First-principles data

Calculations on PtHf2S4Se2 [P3m1, No. 156] with PET-OMat-S+D3(BJ) (machine-learned potential) yield a Voigt–Reuss–Hill shear modulus of 29.66 GPa, a modulus of elasticity (Hill average) of 72.57 GPa, a second-order elastic constant C11 of 141.8 GPa, a second-order elastic constant C12 of 32.95 GPa, a second-order elastic constant C13 of 16.41 GPa and a second-order elastic constant C33 of 44.31 GPa. With HSE, we obtain for InLiCs2I4 [P2/m, No. 10] a calculated band gap of 3.26 eV. With GGA-PBEsol, we obtain for PtPdAl2 [Fm-3m] a Debye temperature derived from elastic moduli of 305.3 K. With optB88-vdW, we obtain for TeSe2 [C2, No. 5] (uniaxial strain ε = -3% along [010]) (remark: doubtful: it relaxed to a cell whose proportions differ from the given one's by over 8%; without LO-TO splitting) a highest phonon wavenumber at q = 0 (without LO–TO splitting) of 173 cm^-1. With PET-OMAD-S (machine-learned potential), we obtain for NbSi4C5 [Imm2, No. 44] a bulk modulus K of 202 GPa. Calculations on Ta2Zr3VN6 [P-6m2] with r²SCAN yield a formation energy from the elements of -1.48 eV per atom. Calculations on AgCs3O2 [Ibam, No. 72] with r²SCAN+D3(BJ) yield a direction-averaged optical dielectric constant of 3.689 and a n∞ (orientational average) of 1.921. With r²SCAN, we obtain for NbHfZr2Se8 [C2/m, No. 12] (-1% (100) biaxial strain) a calculated band gap of 0.00 eV. Calculations on Si2Se3S [P21] with rVV10 yield a formation energy from the elements of -0.46 eV per atom. With rMS-RPBEl, we obtain for Al2In2N3P [P3m1, No. 156] an electronic density of states near the Fermi level (within about 0.2 eV) of 0.163 states/eV per atom. With r²SCAN, we obtain for BaSb2O6 [P4/mmm] (+1% biaxial strain in the (001) plane) a lowest Γ-point phonon frequency excluding acoustic modes (imaginary reported as negative) of 121.0 cm^-1. Calculations on CoIrRuNb [Pmmm, No. 47] (+0.8% (001) biaxial strain) with MACE-MPA-0 (machine-learned potential) (remark: without LO-TO splitting) yield a highest phonon wavenumber at q = 0 (without LO–TO splitting) of 194 cm^-1. With TM, we obtain for GaAl4As2Bi3 [I-4m2, No. 119] (remark: doubtful: the gap is so narrow that the bands may be inverted) an electron effective mass of 0.03 m0. With GFN1-xTB (tight binding), we obtain for Sn3Si7 [I-4m2, No. 119] (uniaxial strain ε = -1.5% along [110]) a mean atomic volume of 24.8 Å³/atom. Calculations on Al3BN4 [R3m] with HSE yield a calculated direct band gap of 5.092 eV. With r²SCAN, we obtain for Si2GeSn [P3m1, No. 156] (-2% (10-10) biaxial strain) a mean atomic volume of 23.4 Å³/atom.